Calculated properties

Compound & Symmetry & Functional & Bulk modulus [GPa] & experiment \\
\hline
Y5In2O & Pnma, #62 & r2SCAN+rVV10 & 64 & - \\
V2WO8 & Cm, #8 & r2SCAN & 95 & - \\
Al23B50 & P-1 & r2SCAN & 195 & - \\
BaMg2O3 & P-3m1, #164 & r2SCAN & 116 & - \\
Ni3Cu7 & R-3m, #166 & r2SCAN+rVV10 & 187 & - \\
PbVTeO6 & P-31c & r2SCAN & 105 & - \\
Hf2Fe3Cu & P6_3/mmc, #194 & r2SCAN & 149 & - \\
pyroxene SrMnGe2O6 & - & r2SCAN+U & 102 & - \\
TbAlSi2O7 & P21/c & r2SCAN+rVV10 & 171 & - \\
MgHf2 & I4/mmm, #139 & r2SCAN & 72 & - \\
Mn16Rh15AgSi16 & Cm, #8 & PBEsol & 163 & - \\
Cd24Zn7TiO32 & Cm, #8 & r2SCAN & 112 & - \\
CrCu3Si8P12 & P1 & r2SCAN & 101 & - \\
AgAlCr4Se8 & F-43m & r2SCAN & 76 & - \\
Ca3GaN3 & P6_3/m, #176 & r2SCAN & 88 & - \\
BiMgO3 & P2_1/c, #14 & r2SCAN & 140 & - \\
RbZn4P3 & P4/mmm, #123 & r2SCAN & 43 & - \\
Hg7Cd24RuTe32 & P-43m, #215 & r2SCAN+rVV10 & 43 & - \\
ScVC2 & R-3m, #166 & r2SCAN & 236 & - \\
Ca6Si2O & P21/c & r2SCAN+rVV10 & 38 & - \\
BaRh2Zn3 & Cmcm & r2SCAN+rVV10 & 89 & - \\
C15 LaMg2 & Fd-3m & r2SCAN & 37 & - \\
Ti5As3 & Pnma & r2SCAN & 144 & - \\
K2SnBr6 & P2_1/c, #14 & r2SCAN+rVV10 & 16 & K2SnBr6 (phase not stated): bulk modulus = 12.5 GPa \\
Pd3Bi2S2 & C2/m & r2SCAN+rVV10 & 68 & - \\
Fe8Al2Si & C2/m, #12 & r2SCAN & 150 & - \\
L12 Pd3Au & - & r2SCAN & 174 & - \\
Ca2PdGa3 & Cm, #8 & r2SCAN & 64 & - \\
CrMn8Ni9Al18 & C2/m, #12 & r2SCAN & 121 & - \\
Ba12V4O19 & P4/m, #83 & r2SCAN & 74 & - \\
EuNi4As2 & P42/mnm & r2SCAN+rVV10 & 146 & - \\
Pr2GeAs & Cmcm, #63 & r2SCAN & 71 & - \\